Computed values

formula, system, theory, remark, G(top) − G(bottom) at 25 °C for the two points that set the ωB97M-V barrier [kJ/mol]
the aqueous cleavage of the Al-O bond of Al(OH)2(H2O)-OSi(OH)3 (a cluster model of a silicate of Al) by H2O2 (keeping its O-O bond), "3 further explicit waters, etchant at 1 mol/L, a path on which the metal first binds the new group", B3LYP-D4/C-PCM, "this method missed its lab check; the metal has fewer neighbors than in many solids, so may react far more easily than its film; the metal may hold too few waters; ωB97M-V's barriers on metals are below measured ones; forms with a further bridge, which can be much lower, were left out", 69.3